At the PBEsol ΔSCF on r²SCAN+rVV10 geometries level, a surface Ir atom (bonded to 9 Ir, and to N of the adsorbate; 1.1 Å below the adsorbate-free surface's top heavy atom) beside reacted SiMe3(NMe2) (split into C4H12NSi (on Ir and O) and CH3 (on O)) on Ir(111) with a quarter monolayer of O adsorbed at fcc hollows in a (2×2) pattern (θ = 0.98 nm⁻²) (remark: its lab check passed, but had no case like this; other products may be lower) shows an Ir 4f7/2 BE (vs. E_F, one-point calibration to experiment) of 60.42 eV and an Ir 4f7/2 binding energy shift relative to the substrate peak of -0.39 eV.